HSE06 predicts that interstitial Cl in h-BN (P63/mmc) (remark: a lower state may be missing; the host's gap may be too narrow; this method missed its lab check) has a (0/+) defect level above the top of the valence band of 1.28 eV, a donor ionization energy (0/+) of 4.23 eV, an acceptor ionization energy (−/0) of 1.82 eV and a (−/0) defect level below the bottom of the conduction band of 3.70 eV.
r²SCAN+rVV10 gives freestanding monolayer 2H-WS2 with CN at the S site (remark: such values missed their lab check) a (0/+) defect level above the top of the valence band of 0.54 eV, a donor ionization energy (0/+) of 1.43 eV, a (+1/0) charge transition level relative to the vacuum level of -5.41 eV, an acceptor ionization energy (−/0) of 1.67 eV, a (−/0) defect level below the bottom of the conduction band of 0.30 eV and a (0/-1) charge transition level relative to the vacuum level of -4.28 eV.
r²SCAN+rVV10 gives substitutional defect Si_Se in an unsupported InSe sheet one monolayer thick (remark: such values missed their lab check) a (+/2+) defect level above the top of the valence band of -0.31 eV, a (+/2+) defect level below the bottom of the conduction band of 2.38 eV, a (+2/+1) charge transition level relative to the vacuum level of -6.58 eV, a (0/+) defect level above the top of the valence band of 0.15 eV, a donor ionization energy (0/+) of 1.92 eV and a (+1/0) charge transition level relative to the vacuum level of -6.12 eV.
DD-RSH-CAM gives Al at the Nb position in B-Nb2O5 (C2/c) (remark: a charge may not be stable) an acceptor ionization energy (−/0) of 1.81 eV, a (−/0) defect level below the bottom of the conduction band of 3.16 eV, a (2−/−) defect level above the top of the valence band of 2.02 eV and a (2−/−) defect level below the bottom of the conduction band of 2.95 eV.
G₀W₀@r²SCAN + r²SCAN relaxation energies predicts that Ir at the Zr position in ZrSiO4 (I4_1/amd) (remark: spin-orbit coupling matters here, and is left out; less sure for a partly filled d or f shell; the host's gap may be too narrow; not converged with the cell's size; not checked against measurements) has a (+/2+) defect level above the top of the valence band of 0.76 eV, a (0/+) defect level above the top of the valence band of 2.12 eV, an acceptor ionization energy (−/0) of 2.90 eV and a (3−/−) defect level above the top of the valence band of 5.36 eV.
DD-r²SCAN gives Sb on Zr's site in monoclinic ZrO2 (P21/c) (in its lowest form at each charge) (remark: not checked against measurements) a (−/+) defect level above the top of the valence band of 3.72 eV, a pressure coefficient of ε(+1/-1) − EV of 37 meV/GPa and a d(EC − ET)/dp, +1/-1 level of -35 meV/GPa.
G₀W₀@r²SCAN + r²SCAN relaxation energies predicts that Cu at the Al position in α-Al2O3 (R-3c) (remark: less sure for a partly filled d or f shell; the carriers may be the host's own; a charge may not be stable; the host's gap may be too narrow; a doubtful quasiparticle; not converged with the cell's size; not checked against measurements) has a (+/2+) defect level above the top of the valence band of 0.80 eV.
DD-RSH-CAM gives Cr in an interstitial position in zinc-blende Ge0.5Si0.5 (remark: a lower state may be missing; a less sure level; may be too deep; less sure for a partly filled d or f shell; this method missed its lab check) a (0/+) defect level above the top of the valence band of 0.98 eV and a donor ionization energy (0/+) of 0.03 eV.
r²SCAN+rVV10 + spin-orbit coupling predicts that a vacancy of Se beside a vacancy of Se across the layer in free-standing monolayer 2H-WSe2 (remark: such values missed their lab check) has an acceptor ionization energy (−/0) of 1.21 eV, a (−/0) defect level below the bottom of the conduction band of 0.20 eV, a (0/-1) charge transition level relative to the vacuum level of -3.88 eV, a (2−/−) defect level above the top of the valence band of 2.04 eV, a (2−/−) defect level below the bottom of the conduction band of -0.63 eV and a (-1/-2) charge transition level relative to the vacuum level of -3.05 eV.
r2SCAN predicts that interstitial Ag in α-quartz SiO2 (P3221) (net spin 1 μB at charge 0 and 0 μB at charge -1, in a metastable form at charge 0) (remark: one charge is never the lowest (negative U); this method missed its lab check) has an acceptor ionization energy (−/0) of 3.08 eV and a (−/0) defect level below the bottom of the conduction band of 3.53 eV.
r2SCAN gives a complex of F at the O position and an O vacancy in zircon-type HfSiO4 (most stable configuration of each charge state) (remark: not checked against measurements) a (+/3+) defect level above the top of the valence band of 2.35 eV, a pressure coefficient of ε(+3/+1) − EV of -24 meV/GPa and a d(EC − ET)/dp, +3/+1 level of 49 meV/GPa.
dielectric-dependent range-separated hybrid r²SCAN predicts that phosphorus substituting for selenium in a free-standing 2H Janus WSSe single layer (remark: such values missed their lab check) has an acceptor ionization energy (−/0) of 0.87 eV, a (−/0) defect level below the bottom of the conduction band of 1.89 eV and a (0/-1) charge transition level relative to the vacuum level of -5.24 eV.
r2SCAN predicts that the N_O defect in amorphous InGaZnO4 (on a threefold-coordinated O site with Ga (1.83, 1.85 Å) and Zn (1.96 Å) neighbors in the pristine host) (remark: a learned potential made the glass; not checked against measurements, and a related check on crystals missed; one site in one model) has a (−/+) defect level above the top of the valence band of 0.66 eV.
r²SCAN+rVV10 + spin-orbit coupling gives Te interstitial inside the layer of free-standing monolayer 2H-WTe2 (remark: such values missed their lab check) a (+/2+) defect level above the top of the valence band of -0.50 eV, a (+/2+) defect level below the bottom of the conduction band of 1.36 eV and a (+2/+1) charge transition level relative to the vacuum level of -5.09 eV.
G₀W₀@r²SCAN + r²SCAN relaxation energies predicts that Mg at the C position in 3C-SiC (F-43m) (remark: an unsure finite-size correction; not converged with the cell's size; not checked against measurements) has a (3+/4+) defect level above the top of the valence band of 0.71 eV.
r²SCAN+rVV10 predicts that substitutional defect Bi_Ga in an unsupported GaSe sheet one monolayer thick (remark: such values missed their lab check) has an acceptor ionization energy (−/0) of 2.25 eV, a (−/0) defect level below the bottom of the conduction band of 0.34 eV, a (0/-1) charge transition level relative to the vacuum level of -3.84 eV, a (2−/−) defect level above the top of the valence band of 2.95 eV, a (2−/−) defect level below the bottom of the conduction band of -0.35 eV and a (-1/-2) charge transition level relative to the vacuum level of -3.14 eV.